First-principles data

Task: estimate the r2SCAN+rVV10 result for SiH2I2-adsorbed hydroxylated bixbyite In2O3 (111) surface, 3.4 bridging OH groups/nm² (undissociated, 0.56 molecules/nm²) (remark: at best metastable, as a reacted form is lower in r2SCAN+rVV10).
Answer: surface deformation energy 0.56 eV, adsorbate deformation energy 1.43 eV, interaction energy (E_int) of the distorted fragments, adsorbate and surface -3.42 eV, change in nonlocal dispersion energy on adsorption -0.44 eV, adsorption-induced change in zero-point energy 0.03 eV and maximum adsorbate vibrational wavenumber (harmonic approximation) 2215 cm⁻¹